r²SCAN predicts that an O atom (bonded to 3 In and 1 Ga; 3.41 Å from the defect) at an O vacancy holding one H (charge -1; as H on metal; the missing O was bonded to 2 In and 1 Ga; nearest metals In at 1.6 Å, In at 2.0 Å, In at 2.9 Å, In at 3.5 Å and Ga at 3.5 Å) in reduced-density amorphous InGaZnO₄ (ρ = 5.24 g cm⁻³) (remark: not checked against measurements; a learned potential made the glass; metals trap two of the electrons, and in HSE06 such forms are almost never as stable as charge +1; without the cell's charged background, about 0.2 eV higher per unit of positive charge; with the core hole its sign may differ) has an O 1s XPS binding energy shift (initial-state approximation) referenced to the mean of all O sites in the defect-free film of 0.49 eV and an initial-state contribution to the O 1s binding energy shift, referenced to the same atom with no defect present of 0.08 eV.